Simulation summary

With MACE-MPA-0 (machine-learned potential), we obtain for Zr4NiGa [I422, No. 97] an elastic tensor component C44 of 39.46 GPa, a VRH Poisson's ratio of 0.357, a longitudinal sound velocity vl (polycrystalline) of 4.542 km/s, a transverse acoustic velocity vT in polycrystalline form of 2.140 km/s and a θD from the mean sound velocity of 266.2 K.